Computed values

| Formula | Space group | Case | Method | Computed E_gap [eV] |
|---|---|---|---|---|
| LaZn4 | Cmcm | (110) surface, 10.6 Å film | HSE | 0.00 |